First-principles data

crystal	symmetry	theory	result
Ca2PbMgTe4	P2/m, no. 10	HSE06	calculated bandgap energy 2.14 eV
FePdBr4	I-4	HSE06	max. abs. magnetic moment per Fe atom (within atomic spheres) 3.56 μB
C14H16O2	P21, no. 4	r2SCAN+rVV10	ΔEf -0.17 eV/atom
C12H44Cl6N6O4	P-1, no. 2	HSE06	calculated smallest direct band-gap energy Eg,dir 6.83 eV; calculated band gap including spin-orbit coupling 6.73 eV
TiTeS	P3m1	r2SCAN+rVV10	N(EF) 0.33 per eV per atom
MgTa3B8	P6/mmm	r²SCAN	average Bader volume of Mg 5.0 Å^3; average Bader volume of Ta 11.3 Å^3; average Bader volume of B 9.0 Å^3
Sr2Mg4Au3In	P-4m2, no. 115	r²SCAN	Re εr at 633 nm wavelength -18; dielectric loss factor ε″ at 633 nm wavelength 12
TlFe2Br8	C2/m	r2SCAN+U+rVV10 shifted to the HSE06 gap	calculated absorption onset relative to the band gap 0.03 eV; direct absorption onset at α = 10 μm⁻¹ 1.73 eV; direct absorption coefficient at 589 nm 23 per μm; limiting efficiency of a 0.5-micrometre-thick solar cell based on the direct absorption spectrum 21.3 %